crystal	symmetry	expt.	theory	result
Ba2ZnAs2	Cmc21, no. 36	-	r2SCAN+rVV10	As 4p PDOS per atom integrated over occupied states 4.8; occupied As 4p band centre relative to the VBM -1.74 eV
Na4VO4(OH)	Pnma, no. 62	-	r2SCAN	unsigned quadrupole coupling constant (QCC) of H 0.316 MHz; highest H NQR frequency 0.237 MHz
SiHTe	C2/m, no. 12	-	r2SCAN+rVV10	Si–H nearest-neighbor distance 1.49 Å; Si–Te nearest-neighbor distance 2.52 Å
Ir4Si5	P-4c2, no. 116	-	r2SCAN	Ir 5d PDOS per atom integrated over occupied states 8.1; occupied Ir 5d band centre relative to the VBM -4.09 eV; Si 3p PDOS per atom integrated over occupied states 2.6; occupied Si 3p band centre relative to the VBM -4.75 eV
CsK2AgCl4	Cmcm, no. 63	-	r2SCAN	r²SCAN energy gap without spin-orbit interaction 3.87 eV
Sr2NbN3	C2/c, no. 15	-	r2SCAN	Nb 4d PDOS per atom integrated over occupied states 3.0; occupied Nb 4d band centre relative to the VBM -2.99 eV; N 2p PDOS per atom integrated over occupied states 4.4; occupied N 2p band centre relative to the VBM -1.99 eV
Sr2Zn2Al	C2/m	-	r2SCAN	average Bader volume per Sr atom 22.4 Å³; average Bader volume per Zn atom 32.6 Å³; average Bader volume per Al atom 25.5 Å³
Pb3(SeO3)2I2	C2/c, no. 15	Pb3(SeO3)2I2 (monoclinic): density = 6.84 g/cm³ (calculated from X-ray cell)	r2SCAN	energy above hull (E_hull) 0.0 meV atom⁻¹; E_coh per atom 3.59 eV/atom; density 6.56 g/cc; formation energy per atom including spin-orbit coupling -0.966 eV/atom
LaCuGe	I41md, no. 109	-	r2SCAN	average Bader volume per La atom 22.9 Å³; average Bader volume per Cu atom 18.3 Å³; average Bader volume per Ge atom 24.9 Å³
Ca2Rh3P3	Immm, no. 71	-	r2SCAN	average Ca Bader charge 1.41 e; average Rh Bader charge -0.42 e; average P Bader charge -0.53 e
MgW2Ir3	P4/mmm	-	r2SCAN	average interband contribution to Im(ε) in the 800–2500 nm range 24
BaRhPtGe2	I-4m2, no. 119	-	r2SCAN	formation energy from the elements -0.79 eV/atom